DFT results

Pca2_1 Hf0.5Zr0.5O2(111) ferroelectric capacitor with Pt(111) electrodes under short-circuit boundary conditions, 6 cation planes thick, ordered alloy, fcc Pt strained to fit the film, abrupt single-domain model, polarization counted from cubic fluorite, with 1/2 O added and 1/2 H added for each outermost cation at its top interface, polarized away from the top interface, at the interface that the polarization points toward | r²SCAN+rVV10 (remark: not checked against measurements; an electrode reconstructed) | areal density of contacts from the film's O to the electrode's Pt: 6.6 per nm² | shortest length of contacts from the film's O to the electrode's Pt: 2.06 Å | mean length of contacts from the film's O to the electrode's Pt: 2.13 Å | areal density of contacts from the film's Zr to the electrode's Pt: 15.5 per nm² | shortest length of contacts from the film's Zr to the electrode's Pt: 2.89 Å | mean length of contacts from the film's Zr to the electrode's Pt: 3.34 Å